[DFT (r2SCAN)] glassy W-Si (21 at.% Si, balance W) (remark: a learned potential made the glass; some cells are partly ordered): harmonic heat capacity (500 K) = 0.160 J/(g K), harmonic heat capacity (600 K) = 0.162 J/(g K)
[r²SCAN+rVV10] aluminum zirconium hafnium oxide glass (Al0.56Zr0.26Hf0.18O1.72) (remark: a learned potential made the glass): harmonic heat capacity (100 K) = 0.164 J/(g K), harmonic heat capacity (150 K) = 0.269 J/(g K), harmonic heat capacity (200 K) = 0.358 J/(g K), harmonic heat capacity (250 K) = 0.428 J/(g K), harmonic heat capacity (300 K) = 0.481 J/(g K), harmonic heat capacity (400 K) = 0.552 J/(g K)
[r²SCAN+rVV10] amorphous As39Ge30Se31 (remark: a learned potential made the glass): harmonic heat capacity (100 K) = 0.220 J/(g K), harmonic heat capacity (150 K) = 0.268 J/(g K), harmonic heat capacity (200 K) = 0.292 J/(g K), harmonic heat capacity (250 K) = 0.305 J/(g K), harmonic heat capacity (300 K) = 0.312 J/(g K), harmonic heat capacity (400 K) = 0.320 J/(g K)
[r²SCAN+rVV10] Si18.6Al10.2Mg10.2Sr5.3O31.2N24.5 glass (remark: a learned potential made the glass): harmonic heat capacity (100 K) = 0.226 J/(g K), harmonic heat capacity (150 K) = 0.372 J/(g K), harmonic heat capacity (200 K) = 0.497 J/(g K), harmonic heat capacity (250 K) = 0.600 J/(g K), harmonic heat capacity (300 K) = 0.683 J/(g K), harmonic heat capacity (400 K) = 0.800 J/(g K)
[r²SCAN+rVV10] ZTO glass (Zn:Sn = 77:23) (remark: a learned potential made the glass): harmonic heat capacity (500 K) = 0.521 J/(g K), harmonic heat capacity (600 K) = 0.535 J/(g K)
[r²SCAN+rVV10] Se-Si glass (27 at.% Si, balance Se) (remark: a learned potential made the glass): harmonic heat capacity (500 K) = 0.367 J/(g K), harmonic heat capacity (600 K) = 0.371 J/(g K)
[r²SCAN+rVV10] tin tungsten indium oxide glass (Sn0.75W0.15In0.1O2.1) (remark: a learned potential made the glass): harmonic heat capacity (100 K) = 0.151 J/(g K), harmonic heat capacity (150 K) = 0.224 J/(g K), harmonic heat capacity (200 K) = 0.281 J/(g K), harmonic heat capacity (250 K) = 0.325 J/(g K), harmonic heat capacity (300 K) = 0.357 J/(g K), harmonic heat capacity (400 K) = 0.399 J/(g K)
[r²SCAN+rVV10] a-Si₀.₉₂Zr₀.₀₈O₁.₅₃N₀.₃₁₃ (remark: a learned potential made the glass): harmonic heat capacity (500 K) = 0.899 J/(g K), harmonic heat capacity (600 K) = 0.959 J/(g K)
[r²SCAN+rVV10] tin silicon indium oxide glass (Sn0.69Si0.23In0.08O1.96) (remark: a learned potential made the glass): harmonic heat capacity (500 K) = 0.496 J/(g K), harmonic heat capacity (600 K) = 0.517 J/(g K)
[r²SCAN+rVV10] amorphous Ge36As18Te46 (remark: a learned potential made the glass): harmonic heat capacity (100 K) = 0.191 J/(g K), harmonic heat capacity (150 K) = 0.220 J/(g K), harmonic heat capacity (200 K) = 0.234 J/(g K), harmonic heat capacity (250 K) = 0.240 J/(g K), harmonic heat capacity (300 K) = 0.244 J/(g K), harmonic heat capacity (400 K) = 0.248 J/(g K)
[DFT (r2SCAN)] glassy Co-Nb-W (17 at.% Nb and 14 at.% W, balance Co) (remark: a learned potential made the glass): harmonic heat capacity (500 K) = 0.296 J/(g K), harmonic heat capacity (600 K) = 0.298 J/(g K)
[r²SCAN+rVV10] amorphous Sb42Se35Te23 (remark: a learned potential made the glass): harmonic heat capacity (500 K) = 0.228 J/(g K), harmonic heat capacity (600 K) = 0.229 J/(g K)
[r²SCAN+rVV10] hafnium zirconium zinc oxide glass (Hf0.67Zr0.25Zn0.08O1.92) (remark: a learned potential made the glass): harmonic heat capacity (500 K) = 0.366 J/(g K), harmonic heat capacity (600 K) = 0.377 J/(g K)
[r²SCAN+rVV10] amorphous As29Ge10In9Se52 (remark: a learned potential made the glass): harmonic heat capacity (100 K) = 0.216 J/(g K), harmonic heat capacity (150 K) = 0.258 J/(g K), harmonic heat capacity (200 K) = 0.278 J/(g K), harmonic heat capacity (250 K) = 0.288 J/(g K), harmonic heat capacity (300 K) = 0.295 J/(g K), harmonic heat capacity (400 K) = 0.301 J/(g K)
[r²SCAN+rVV10] Si27.3Sr11.7O50N11 glass (remark: a learned potential made the glass): harmonic heat capacity (100 K) = 0.235 J/(g K), harmonic heat capacity (150 K) = 0.350 J/(g K), harmonic heat capacity (200 K) = 0.443 J/(g K), harmonic heat capacity (250 K) = 0.520 J/(g K), harmonic heat capacity (300 K) = 0.583 J/(g K), harmonic heat capacity (400 K) = 0.677 J/(g K)
[r²SCAN+rVV10] Te-Ge glass (15 at.% Ge, balance Te) (remark: a learned potential made the glass): harmonic heat capacity (500 K) = 0.207 J/(g K), harmonic heat capacity (600 K) = 0.208 J/(g K)